DFT results

compound	system	theory	remark	result
intermediate structure along the reaction coordinate for gas-phase BH₃ addition to MoOCl₃ yielding MoH(BH₂O)Cl₃	doublet, with both the old and the new bonds	ωB97X-D3(BJ)	-	B-H internuclear distance for the bond broken in going from reactants to products 1.31 Å; bond order (Mayer) of the B–H bond broken on going from reactants to products 0.57; r(Mo–H) for the bond made in the reaction 1.92 Å; Mayer bond order (MBO) of the Mo–H bond created during the reaction 0.37; r(B–O) for the bond made in the reaction 1.57 Å; Mayer bond order (MBO) of the B–O bond created during the reaction 0.66
gaseous BH2(NEtMe)⁺	doublet, cation of: (ethylmethylamino)borane	ωB97X-D3(BJ)	-	B–H distance (center to ligand) 1.190 Å; interatomic distance d(B-N) 1.481 Å; H–B–H valence angle 126 deg; H–B–N valence angle 117 deg
gaseous BH2(SiH3)⁻	doublet, anion of: (silyl)borane	ωB97X-D3(BJ)	-	B–H distance (center to ligand) 1.212 Å; interatomic distance d(B-Si) 1.964 Å; H–B–H valence angle 119 deg; smallest angle subtended at boron by its hydrogen and silicon neighbours 120 deg; largest angle subtended at B by H and Si 121 deg
gaseous BH(PH3)	name: hydrido(phosphine)boron	ωB97X-D3(BJ)	-	B–H distance (center to ligand) 1.185 Å; interatomic distance d(B-P) 1.805 Å; H–B–P valence angle 136 deg
gaseous BH(NH2)2	name: diaminoborane	ωB97X-D3(BJ)	-	B–H distance (center to ligand) 1.200 Å; B–N distance (center to ligand) 1.415 Å; H–B–N valence angle 119 deg; N–B–N valence angle 123 deg
gaseous BHCl2⁺	doublet, cation of: dichloroborane	ωB97X-D3(BJ)	-	interatomic distance d(B-H) 1.305 Å; B–Cl distance (center to ligand) 1.668 Å; Cl–B–Cl valence angle 147 deg; smallest angle subtended at boron by its chlorine and hydrogen neighbours 105 deg; largest angle subtended at B by Cl and H 108 deg
gaseous BH2(CF3)	-	PBE0-D3(BJ)	-	interatomic distance between the central boron atom and the hydrogen atom of the ligand 1.187 Å; interatomic distance between the central boron atom and the carbon atom of the ligand 1.596 Å; q_IAO of the central B 0.05 e; net Bader charge on the B center 1.93 e
gaseous BH(NHMe)2⁺	doublet, cation of: bis(methylamino)borane	ωB97X-D3(BJ)	-	B–H distance (center to ligand) 1.186 Å; B–N distance (center to ligand) 1.424 Å; H–B–N valence angle 122 deg; N–B–N valence angle 116 deg
gas-phase ligand-exchange reaction BCl₃ + Si₂H₆ → BHCl₂ + SiH₃SiH₂Cl	-	ωB97X-D3(BJ)	-	d(B–H) of the new bond in the first product 1.19 Å; Mayer bond order of the first product's new boron–hydrogen bond 0.98; q_Hirshfeld(B) in product 1 0.16 e; Si-Cl distance (new bond, second product) 2.06 Å; Mayer bond order of the new Si-Cl bond in the second product 1.11; Hirshfeld charge q(Si) at the reaction site of product 2 0.25 e
gaseous BH2(OH)	-	PBE0-D3(BJ)	-	interatomic distance between the central boron atom and the hydrogen atom of the ligand 1.195 Å; interatomic distance between the central boron atom and the oxygen atom of the ligand 1.348 Å; q_IAO of the central B 0.18 e; net Bader charge on the B center 2.06 e
gaseous BH2	name: boron dihydride	ωB97X-D3(BJ)	-	B–H distance (center to ligand) 1.192 Å; H–B–H valence angle 129 deg
gaseous BH2Br⁻	doublet, anion of: bromoborane	ωB97X-D3(BJ)	-	B–H distance (center to ligand) 1.205 Å; interatomic distance d(B-Br) 2.062 Å; Br–B–H valence angle 111 deg; H–B–H valence angle 123 deg
TS for the homogeneous vapor-phase exchange of ligands that converts SiH₃N(CH₃)₂ and BCl₃ into SiH₂ClN(CH₃)₂ and BHCl₂	on the singlet potential energy surface	ωB97X-D3(BJ)	-	length of the developing boron–hydrogen bond 1.26 Å; Mayer bond order (MBO) of the B–H bond being formed 0.59
gas-phase addition of BH₃ to RuO₄ to form RuH(O)₃(BH₂O)	-	ωB97X-D3(BJ)	a species has a lower, rearranged form	B···H distance for the cleaved bond in the product 2.38 Å; MBO of the broken B–H bond in the product 0.00; length of the new ruthenium–hydrogen bond in the reaction product 1.58 Å; Mayer bond order between the newly bonded Ru and H atoms in the product 0.85; length of the new boron–oxygen bond in the reaction product 1.34 Å; Mayer bond order between the newly bonded B and O atoms in the product 1.28
gaseous BH2(SiH3)	name: (silyl)borane	ωB97X-D3(BJ)	-	B–H distance (center to ligand) 1.196 Å; interatomic distance d(B-Si) 2.014 Å; H–B–H valence angle 117 deg; H–B–Si valence angle 121 deg
gaseous BH2(iBu)	-	PBE0-D3(BJ)	-	interatomic distance between the central boron atom and the hydrogen atom of the ligand 1.198 Å; interatomic distance between the central boron atom and the carbon atom of the ligand 1.548 Å; q_IAO of the central B 0.06 e; net Bader charge on the B center 1.93 e
gaseous BH2(NMe3)	name: dihydrido(trimethylamine)boron	ωB97X-D3(BJ)	-	B–H distance (center to ligand) 1.206 Å; interatomic distance d(B-N) 1.615 Å; H–B–H valence angle 123 deg; H–B–N valence angle 110 deg
intermediate structure along the reaction coordinate for gas-phase BH₃ addition to MoO₂Br₂ yielding MoH(O)(BH₂O)Br₂	in the singlet state, with the new bonds and those yet to be cleaved	ωB97X-D3(BJ)	-	B-H internuclear distance for the bond broken in going from reactants to products 1.40 Å; bond order (Mayer) of the B–H bond broken on going from reactants to products 0.41; r(Mo–H) for the bond made in the reaction 1.80 Å; Mayer bond order (MBO) of the Mo–H bond created during the reaction 0.53; r(B–O) for the bond made in the reaction 1.47 Å; Mayer bond order (MBO) of the B–O bond created during the reaction 0.85
gaseous BH(NEt2)⁺	singlet, cation of: (diethylamido)hydridoboron	ωB97X-D3(BJ)	-	B–H distance (center to ligand) 1.174 Å; interatomic distance d(B-N) 1.312 Å; H–B–N valence angle 180 deg
the reactant complex of the gas-phase addition WOF4 + BH3 → WH(BH2O)F4	singlet	ωB97X-V	-	B-H internuclear distance for the bond broken in going from reactants to products 1.41 Å; bond order (Mayer) of the B–H bond broken on going from reactants to products 0.43; r(W–H) for the bond made in the reaction 1.85 Å; Mayer bond order (MBO) of the W–H bond created during the reaction 0.52; r(B–O) for the bond made in the reaction 3.89 Å; Mayer bond order (MBO) of the B–O bond created during the reaction 0.00
gaseous BH2(NEt2)	name: (diethylamino)borane	ωB97X-D3(BJ)	-	B–H distance (center to ligand) 1.202 Å; interatomic distance d(B-N) 1.387 Å; H–B–H valence angle 122 deg; H–B–N valence angle 119 deg
gaseous BH3(OH2)	name: aquatrihydridoboron	ωB97X-D3(BJ)	-	B–H distance (center to ligand) 1.211 Å; interatomic distance d(B-O) 1.721 Å; H–B–H valence angle 116 deg; smallest angle subtended at boron by its hydrogen and oxygen neighbours 101 deg; largest angle subtended at B by H and O 103 deg
gaseous BH2(AsH3)	name: (arsine)dihydridoboron	ωB97X-D3(BJ)	the neutral has a lower form	B–H distance (center to ligand) 1.191 Å; interatomic distance d(B-As) 1.963 Å; As–B–H valence angle 115 deg; H–B–H valence angle 129 deg
gaseous BH2(NHtBu)⁺	doublet, cation of: (tert-butylamino)borane	ωB97X-D3(BJ)	-	B–H distance (center to ligand) 1.194 Å; interatomic distance d(B-N) 1.465 Å; H–B–H valence angle 125 deg; smallest angle subtended at boron by its hydrogen and nitrogen neighbours 117 deg; largest angle subtended at B by H and N 118 deg